Simulation summary

HSE06 ΔSCF on r2SCAN+rVV10 geometries gives a surface Hf atom (bonded to 7 O, and to Cl of the adsorbate; 3.6 Å below the adsorbate-free surface's top heavy atom) beside intact adsorbed WCl6 on amorphous HfO$_2$ with 6.7 OH groups/nm² (0.84 nm⁻² coverage) (remark: its lab check passed, but had no case like this; one small patch, and a learned potential made the glass; at best metastable, as a reacted form is lower; a bond of the surface opens; less sure for a transition metal in a compound) a ΔBE(Hf 4f7/2) vs. the substrate peak of 0.46 eV.